Simulation summary

crystal & case & theory & remark & E$_{des}$ of the etch product [eV] \\
\hline
β-ZrF4(-111) & reaction Zr(hfac)3* + F* → Zr vacancy + ZrF(hfac)3(g) at a top Zr atom (originally bonded to 6 F), 1.80 nm² cell & ωB97M-V//r²SCAN+rVV10 & not checked against measurements; a state may be metastable & 2.32 \\
SrF2(111) & reaction Sr(CH3)* + F* → Sr vacancy + SrF(CH3)(g) at a top Sr atom (originally bonded to 7 F), 1.29 nm² cell & r²SCAN+rVV10 & not checked against measurements & 6.39 \\
CuCl(110) & reaction Cu* + Cl* → Cu vacancy + CuCl(g) at a top Cu atom (originally bonded to 3 Cl), 1.60 nm² cell & RPBE//r²SCAN+rVV10 & not checked against measurements; the whole slab distorted, so it may not be the real surface & 1.68 \\
chlorinated monoclinic HfO2(-111), with 9.2 Cl per nm² & reaction Hf(acac)2* + 2 Cl* → Hf vacancy + HfCl2(acac)2(g) at a top Hf atom (originally bonded to 4 O and 3 Cl), 1.31 nm² cell & rev-vdW-DF2//r²SCAN+rVV10 & not checked against measurements; includes the strain of a crowded layer; may include a rearrangement of the surface & 1.52 \\